When a Ga atom (bonded to 4 O; to 5 O without the defect; 2.24 Å from the defect) at an O vacancy (charge +2; the missing O was bonded to 3 In and 1 Ga; nearest metals In at 2.2 Å, Ga at 2.2 Å, In at 2.4 Å, In at 2.9 Å and Zn at 3.5 Å) in amorphous InGaZnO4 is calculated with HSE06 on r2SCAN geometries (remark: such values missed their lab check; a learned potential made the glass), the ⁷¹Ga quadrupolar coupling constant C_Q is 7.5 MHz.
When an O atom (bonded to 4 Zn at 1.93 to 2.02 Å) in amorphous In-Ga-Zn oxide (In:Ga:Zn = 1:1:4) (defect-free, quenched sample 1) is calculated with LAK on r2SCAN geometries (remark: such values missed their lab check; a learned potential made the glass), the C_Q (e²qQ/h) of ¹⁷O is -2.54 MHz.
We ran DD-r2SCAN on an O–F defect pair (O_i–F_i) in elemental silicon (global-minimum configuration found for each charge state) and found that its minimum principal component of the elastic dipole tensor, charge state -1, Fermi level at the valence band maximum (positive for expansion) is 2.6 eV, its elastic dipole P_mid (intermediate eigenvalue, positive for outward expansion of the crystal), charge -1, EF = VBM is 5.2 eV and its elastic dipole tensor, max. principal value (q = -1, EF at VBM, > 0 for expansion) is 18.8 eV.
We ran DFT-HSE06 on Sb at the Ta position in ferroelectric lithium metatantalate (remark: the carriers may be the host's own; a charge may not be stable; a further charge may be stable) and found that its highest thermodynamically stable charge state is 2 e.
When the (010) 180° DW in polar Pca21-phase Hf0.875Ce0.125O2 (tetragonal distortion pattern reversed across the wall, polar layers aligned, Pbca-like at the wall, single random configuration of 168 sites) is calculated with HSE06 on r2SCAN+rVV10 geometries (remark: not checked against measurements), the domain wall energy is -12 mJ/m² and the mean barrier for the wall to move one step, held flat (with oxygen crossing the cation plane) is 314 mJ/m².
We ran PBE0-D3(BJ)/SMD//B3LYP-D4 on the aqueous cleavage of the Ge-Si bond of GeH-Si at a corner of a ten-atom cage cut from silicon and capped with H, as on a (111) face, with Si elsewhere (a cluster model of SiGe) by water (3 further explicit waters, in pure water, direct path with no adduct) (remark: this method missed its lab check; the change with temperature is unreliable; ωB97M-V's barriers for Ge and SiGe are far above those from measured etch rates) and found that its decadic logarithm of the Eyring–Polanyi rate per bond in s⁻¹ at 80 °C in neat water is -16.5 and its decadic logarithm of the Eyring–Polanyi rate per bond in s⁻¹ at 160 °C in neat water is -12.5.
We ran DFT-r2SCAN on a Zn atom (bonded to 3 O; to 4 O without the defect; 2.99 Å from the defect) at interstitial H (charge +1; as a hydroxyl; nearest metals Zn at 2.3 Å, Ga at 2.4 Å, Zn at 2.9 Å, Zn at 3.0 Å and In at 3.0 Å) in a-InGaZnO (In:Ga:Zn = 2:1:1) (remark: such values missed their lab check; a learned potential made the glass; the structure isn't a minimum in HSE06) and found that its ⁶⁷Zn NQCC (C_Q) is 40.1 MHz and its electric field gradient asymmetry parameter is 0.46.
We ran PBE0-D3(BJ)//ωB97X-D3(BJ) on the gas-phase dissociation TiF4(PMe3) → TiF4 + PMe3 (remark: not checked against measurements) and found that its bond dissociation energy at 0 K is 0.72 eV.
When 2H-WSe2 (space group P63/mmc) doped with 2.0×10²¹ cm⁻³ tantalum occupying 12.5% of the tungsten sites (bulk layered host at its undoped r2SCAN+rVV10 lattice constants, regularly spaced neutral dopants, without spin-orbit effects) is calculated with LAK on r2SCAN+rVV10 geometries (remark: the same calculation in HSE06 missed its lab check), the theoretical hole-induced band gap change in the pristine host (jellium model, equal carrier density) is 0.001 eV.
When an O atom (bonded to 2 In and 1 Ga; 2.96 Å from the defect) at interstitial H (charge -1; as H on metal; nearest metals In at 1.8 Å, In at 1.8 Å, In at 3.2 Å, In at 3.3 Å and In at 3.5 Å) in a-InGaZnO (In:Ga:Zn = 10:1:1) is calculated with DFT-r2SCAN (remark: not checked against measurements; a learned potential made the glass; usually not the lowest form at this charge; includes a lasting rearrangement of the glass; without the cell's charged background, about 0.2 eV higher per unit of positive charge; with the core hole its sign may differ), the initial-state ΔBE(O 1s) vs. the O mean in the defect-free film is 0.16 eV and the initial-state oxygen 1s core-electron binding energy minus that of the same atom without the defect is -0.02 eV.
When the reaction O-Hf(NEtMe)3* + N2H4 → O-Hf(NEtMe)2(NHNH2)* + HNEtMe (co-reactant's ligand exchange; following O-H* + Hf(NEtMe)4 → O-Hf(NEtMe)3* + HNEtMe; the grafted Hf is bonded to one O and one OH of the surface) on α-cristobalite SiO2(101) with 4.9 single silanols per nm² (1.63 nm² cell) is calculated with transition-state theory on RPBE//r2SCAN+rVV10 (remark: r2SCAN+rVV10 missed its lab check on barriers; a barrierless path may exist; a higher saddle may lie on the way; a lower path may exist), the lg(r/s⁻¹) per free surface site, gas → TS, 1 Torr, 200 °C is -10.5, the lg(r/s⁻¹) per free surface site, gas → TS, 1 Torr, 300 °C is -8.6, the lg(r/s⁻¹) per free surface site, gas → TS, 1 Torr, 400 °C is -7.3, the log10 of the rate coefficient in s⁻¹ for crossing the barrier out of the adsorbed state at 100 °C is -3.5, the log10 of the rate coefficient in s⁻¹ for crossing the barrier out of the adsorbed state at 200 °C is -0.1 and the log10 of the rate coefficient in s⁻¹ for crossing the barrier out of the adsorbed state at 300 °C is 2.1.
We ran harmonic transition-state theory on rev-vdW-DF2 on the surface step RuH2(PF3)3(ads) → RuH2(PF3)2(ads) + PF3(ads) on CsCl-structured RuSi(110) with mixed Ru/Si termination (remark: this method missed its lab check on barriers) and found that its log10 of the rate constant of the forward reaction in s⁻¹ at 200 °C is 5.3, its log10 of the rate constant of the forward reaction in s⁻¹ at 300 °C is 6.5, its log10 of the rate constant of the forward reaction in s⁻¹ at 400 °C is 7.3 and its 300 °C reverse rate constant per site at unit coverages, log10(k/s⁻¹) is 1.7.